Computed values

At the DFT (PBEsol) level, ZrTiPd2Si4 [Pm, No. 6] (-1.5% isotropic strain within the (001) plane) shows a density of states within about 0.2 eV of the Fermi level of 0.434 states/eV per atom, an energy relative to the unstrained cell of 4.031 meV/atom and a mean in-plane stress, positive in tension of -2.790 GPa. At the AM05 level, SrHgSn2 [Cmcm, No. 63] shows a density of states within about 0.2 eV of the Fermi level of 0.327 states/eV per atom. According to AM05, Ta4SnC2Se [P-6m2, No. 187] has a density of states within about 0.2 eV of the Fermi level of 0.381 states/eV per atom. At the GFN1-xTB (tight binding) level, GeC [P3m1] (remark: doubtful: it relaxed to a cell whose proportions differ from the given one's by over 8%) shows a density of states within about 0.2 eV of the Fermi level of 0.214 states/eV per atom. According to r2SCAN+rVV10, RhCo3 [P-6m2, No. 187] (uniaxial [0001] strain of +0.5%) has a density of states within about 0.2 eV of the Fermi level of 0.780 states/eV per atom, a mean Fermi velocity of 3.887 10⁵ m/s, a spin polarisation near the Fermi level of -60.62 % and a largest spin moment on one atom of 1.926 μB. According to LDA (VWN), MnFe2Al [F-43m] (remark: not the ground state) has a density of states within about 0.2 eV of the Fermi level of 1.076 states/eV per atom, a mean Fermi velocity of 1.849 10⁵ m/s, a spin polarisation near the Fermi level of -47.48 % and a largest spin moment on one atom of 2.577 μB. According to OFR2, BaPb2 [P6/mmm, No. 191] has a density of states within about 0.2 eV of the Fermi level of 0.611 states/eV per atom and a mean Fermi velocity of 5.736 10⁵ m/s. According to hybrid DFT (HSE06), La3Pt2CuIn3 [P-62m, No. 189] (under +4.5% shear between [0001] and [1-100]) has a density of states within about 0.2 eV of the Fermi level of 0.474 states/eV per atom, an energy relative to the unstrained cell of 7.350 meV/atom and a shear stress of 2.212 GPa.